Simulation summary

r²SCAN+rVV10 gives Sn3Sb8 (R-3m) an interband imaginary permittivity ε″ at 0.5 eV of 137, an interband imaginary permittivity ε″ at 0.75 eV of 138, an interband imaginary permittivity ε″ at 1 eV of 128, an interband imaginary permittivity ε″ at 1.25 eV of 108, an interband imaginary permittivity ε″ at 1.5 eV of 57 and an interband imaginary permittivity ε″ at 2 eV of 29.